amorphous InGaZnO_x (In/Ga/Zn molar ratio 3/1/2), Ga atom (bonded to 4 O; 3.59 Å from the defect) at interstitial H (charge +1; as a hydroxyl; nearest metals In at 2.6 Å, In at 2.7 Å, Ga at 2.9 Å, In at 3.0 Å and Ga at 3.1 Å) by DFT (r2SCAN) (remark: not checked against measurements; a learned potential made the glass; without the cell's charged background, about 0.2 eV higher per unit of positive charge; with the core hole its sign may differ) -> initial-state ΔBE(Ga 1s) vs. the Ga mean in the defect-free film 0.40 eV, initial-state contribution to the Ga 1s binding energy shift, referenced to the same atom with no defect present 0.09 eV
gaseous SnH3Ph, name: trihydrido(phenyl)tin by binary-encounter-Bethe (BEB) theory on Hartree-Fock orbitals with an ωB97M-V threshold (remark: not checked against measurements) -> total electron impact ionisation cross-section at 70 eV 17.4 Å², total electron impact ionisation cross-section at 100 eV 16.6 Å², total electron impact ionisation cross-section at 200 eV 12.9 Å², total electron impact ionisation cross-section at 500 eV 7.39 Å², total electron impact ionisation cross-section at 1000 eV 4.44 Å²
vacancy-compensated Y-doped Pca2₁ ZrO2, Y on 6.25% of cation sites and vacancies on 1.56% of O sites, (001) film at -2% biaxial strain, one quasi-random Zr30Y2O63 cell, uniform polarization reversal through the tetragonal structure by DFT (PBEsol) (remark: the same calculation in r2SCAN+rVV10 missed its lab check; real films switch at far lower fields) -> intrinsic coercive field for forward switching, from the steepest slope of the energy path 7.4 MV/cm, backward-switching intrinsic Ec, from the steepest gradient of the energy–polarization path 6.8 MV/cm
interstitial O in amorphous Ga-Zn oxide (Ga:Zn = 5:1), at a site where it rests at charge 0 as a peroxide ion, with O bonded to Ga at 2.06 Å, Ga at 2.07 Å, and O bonded to Ga at 1.93 Å, Ga at 2.06 Å by DFT (r2SCAN) (remark: a learned potential made the glass; not checked against measurements, and a related check on crystals missed; a single hole may be bound too weakly; one site in one model) -> effective U of the defect -0.71 eV
amorphous InGaZnO_x (In/Ga/Zn molar ratio 1/2/1), O atom (neighbours Ga at 1.87 Å (which has 5 O), Zn at 1.97 Å (3 O), Zn at 2.04 Å (4 O), In at 2.40 Å (6 O); 2.4 Å from the defect) at an O vacancy (charge 0; the missing O was bonded to 1 Ga and 3 Zn; nearest metals Zn at 1.5 Å, Zn at 1.6 Å, Zn at 1.6 Å, Ga at 2.7 Å and In at 3.5 Å), 1 eV broadening, energy scale calibrated to ZnO's measured peak by LAK with a full core hole on r²SCAN geometries (remark: not checked against measurements; a learned potential made the glass) -> maximum cross-section σ_max of the 1st of 3 O K-edge absorption peaks 1.29 Mb, O K-edge absorption cross section at the 2nd of 3 peaks 0.75 Mb, O K-edge absorption cross section at the 3rd of 3 peaks 0.53 Mb
vacant Ru site on the Ru/Si-terminated (211) facet of RuSi (structure type CsCl), ideal cut by DFT (r2SCAN) (remark: this method missed its lab check on pure metals' adatoms; may include the magnetism of the slab's underside; uses lower magnetic states in which it wasn't relaxed; this ideal face wouldn't be stable in equilibrium) -> migration energy along [01-1] 2.07 eV
Al0.67Sc0.33N (wurtzite), Ca content 8.33% and Hf content 8.33% of cation sites, stress-free, one quasi-random Al24Sc16Hf4Ca4N48 cell, single domain by hybrid DFT (HSE06) (remark: the same calculation in r2SCAN+rVV10 missed its lab check; uncertain, as one strain is very soft; functionals disagree widely) -> d33 55.4 pm/V
gas-phase reaction AlH2(Me-amd) → AlH(CH3NC(CH2)NCH3) + H2, Me-amd: N,N'-dimethylacetamidinate by ωB97M-V//PBE0-D3(BJ) (remark: this method missed its lab check) -> ΔH_rxn at 298 K 156.6 kJ mol⁻¹
clean TiN(100) surface, tricarbonyl(trimethylenemethane)ruthenium adsorbed on a full inhibitor layer of butylphosphonic acid (bound by BuPO3H2 → PC4H10O3* + ½ H2; 5.6 per nm²), 1.78 nm² cell, gas at 10 Pa by transition-state theory on optB88-vdW//r²SCAN+rVV10 (remark: not checked against measurements; its electronic state is in doubt; with estimated vibrations) -> log10 θeq of the intact molecule at 250 °C, neglecting reactions -9.9
zinc-blende GaAs in F-43m, Cr on Ga's site, charge -1, 4 unpaired electrons, no free-carrier scattering, 1e20 defects/cm³ by HSE06 (partly with r²SCAN force constants) + T-matrix and Boltzmann transport (remark: the same calculation in r2SCAN missed its lab check on dopants that give free carriers; the defect's scattering is probably a little low; leaves out scattering by the defect's spin or reorientation; rough, as its electronic state depends on the k-points) -> mean phonon-defect scattering rate τ⁻¹ at 0.5 THz from the force-constant perturbation VK alone 0.87 ns⁻¹, mean phonon-defect scattering rate τ⁻¹ at 1 THz from the force-constant perturbation VK alone 92 ns⁻¹, mean phonon-defect scattering rate τ⁻¹ at 1.5 THz from the force-constant perturbation VK alone 97 ns⁻¹, mean phonon-defect scattering rate τ⁻¹ at 2 THz from the force-constant perturbation VK alone 88 ns⁻¹, mean phonon-defect scattering rate τ⁻¹ at 3 THz from the force-constant perturbation VK alone 47 ns⁻¹, mean phonon-defect scattering rate τ⁻¹ at 4 THz from the force-constant perturbation VK alone 6.9 ns⁻¹
the reaction SiHF2* → SiF2* + H* on Si-terminated tetragonal WSi2(112) by rev-vdW-DF2 -> stretched Si-H bond length in the TS geometry (bond breaking) 1.69 Å, ν_imag of the transition state (magnitude, slab frozen) 87 1/cm, Q_ads^TS (Bader, net) -0.34 e, zero-point vibrational energy correction to the forward reaction barrier -0.07 eV
Hf(N(CH3)2)4(NH) adsorbed on Hf/N-terminated HfN(100) by RPBE//rev-vdW-DF2 (remark: the same calculation in rev-vdW-DF2 missed its lab check; the program warned about an electronic state) -> formation energy w.r.t. Hf(s) + CH4(g) + NH3(g) + H2(g) 5.92 eV
interstitial H in amorphous In-Ga-Zn-O with an In:Ga:Zn atomic ratio of 10:1:1, charge -1, as a hydroxyl whose O is bonded to In at 2.19 Å, In at 2.20 Å, with the next O 1.73 Å from H by DFT (r2SCAN) (remark: a learned potential made the glass; this method's wavenumbers just missed their lab check) -> harmonic O–H bond-stretching wavenumber 3176 1/cm, O–H distance 0.992 Å, Bader atomic charge of H 0.61 e
[1-10] symmetric tilt grain boundary Σ11(332) in fcc-Cu by RPBE (remark: not checked against measurements) -> W_sep 1.83 J m-2
RhH(CO)4 on Rh(111) by optB88-vdW//rev-vdW-DF2 (remark: the same calculation in rev-vdW-DF2 missed its lab check; a bond is so stretched that an adsorbate may be little more than its pieces; some starts fell apart, so it may be short-lived) -> energy of adsorption (negative = exothermic) -3.64 eV, formation energy w.r.t. Rh(s) + CH4(g) + H2O(g) + H2(g) 4.73 eV
acetic acid adsorbed on α-quartz SiO2(0001) with 9.7 geminal silanols per nm², coverage 0.70 per nm², intact by HSE06-D3//r²SCAN+rVV10 (remark: the same calculation in r2SCAN+rVV10 missed its lab check) -> adsorption energy, defined as E(adsorbate/surface) − E(surface) − E(free adsorbate) -0.70 eV
isolated F atom on pristine Pnma-NiSi(010) (b < a, c) by transition-state theory on r²SCAN+rVV10 (remark: this method missed its lab check on barriers; the search for paths was incomplete; probably depends on the cell's size; the thin slab distorts; the surface is metastable, as it has a lower form) -> hopping rate per path in the easiest direction at 25 °C 2.8e-05 s⁻¹, hopping rate per path in the easiest direction at 100 °C 0.082 s⁻¹, hopping rate per path in the easiest direction at 250 °C 760 s⁻¹, hopping rate per path in the easiest direction at 400 °C 120000 s⁻¹
gaseous SiH2ClBr⁺, doublet, cation of: bromochlorosilane by ωB97X-D3(BJ) -> bond angle ∠(H–Si–H) 121 deg
hydroxylated h-La2O3(0001) with 10.0 OH/nm², reaction O-Hf(NMe2)3* + H2O → O-Hf(NMe2)2(OH)* + HNMe2 (co-reactant's ligand exchange; following O-H* + Hf(NMe2)4 → O-Hf(NMe2)3* + HNMe2; the grafted Hf is bonded to one O and two OH of the surface), 1.20 nm² cell by r²SCAN+rVV10 (remark: the saddle covers only a later part of the step) -> q_Bader of the reacting Hf atom at the TS 2.60 e, q_Bader of the reacting N atom at the TS -1.09 e, q_Bader of the reacting O atom at the TS -1.27 e, q_Bader of the reacting H atom at the TS 0.39 e
the reactant complex of the gas-phase ligand exchange Rh(CH2CHCH2)3 + Al(CH3)3 → Rh(CH2CHCH2)2(CH3) + Al(CH2CHCH2)(CH3)2, singlet by ωB97M-V//ωB97X-D3(BJ) (remark: not checked against measurements) -> 298 K enthalpy referenced to the isolated reactants -38.8 kJ mol⁻¹
reaction RuO(Cp)* → RuO* + (Cp)* on Ru(0001) by optB88-vdW//rev-vdW-DF2 (remark: this method puts whole depositions too far uphill) -> energy change of the surface reaction, each species adsorbed on its own -0.10 eV
titanium disilicide in No. 70, freestanding (001) thin film (t = 1.07 nm), with a the shortest axis and c the longest, 5 atomic layers, with 5.1 N atoms/nm² adsorbed in an ordered layer on the top face, 300 K, current along [100] by DFT (r2SCAN) (remark: not checked against measurements) -> conductance per unit width in the ballistic limit (Fermi energy shifted by -0.2 eV) 6.18 G₀/nm, conductance per unit width in the ballistic limit (Fermi energy shifted by -0.1 eV) 5.08 G₀/nm, conductance per unit width in the ballistic limit (Fermi energy shifted by +0.1 eV) 6.67 G₀/nm, conductance per unit width in the ballistic limit (Fermi energy shifted by +0.2 eV) 7.46 G₀/nm
alpha-gallium nitride, Cu interstitial by DFT (r2SCAN) -> Bader charge of the Cu atom in charge state +1 0.47 e
amorphous SiOₓ with x = 1.5 (modelled as Si44O66), reaction Si-Si + H2O → Si-OH + H-Si of one molecule with one Si-Si bond, at one 2.42 Å bond picked for a low transition state and for a low product, with the attacked Si bonded to 2 O and 2 Si, and the leaving Si to 2 O and 2 Si at angles of 102°, 111° and 117° to the bond, at the transition state by r²SCAN+rVV10 (remark: the glass is a bond-switching model) -> net atomic charge on the attacked Si (Bader) 2.17 e, net Bader charge on the departing Si 1.62 e, net atomic charge of the molecule's O from Bader analysis -1.33 e, q_Bader(transferred H) 0.32 e